Calculations on an In atom (bonded to 6 O at 2.03 to 2.33 Å) in In-Ga-Zn oxide (amorphous, 3:1:1 metal atomic ratio) (defect-free, quenched sample 8) with LAK on r2SCAN geometries (remark: such values missed their lab check, which had only other elements; a learned potential made the glass) yield a quadrupole coupling constant C_Q of ¹¹⁵In of 154 MHz.